| formula | symmetry | method | a [Å] | unit-cell parameter b [Å] | length of lattice vector c [Å] | ρ_calc [g cm⁻³] | average nearest-neighbor distance ⟨dNN⟩ [Å] | shortest Ga nearest-neighbour distance [Å] |
|---|---|---|---|---|---|---|---|---|
| Ga6InP7 | Imm2, #44 | PBEsol | 3.885 | 27.25 | 5.501 | 4.277 | 2.365 | 2.349 |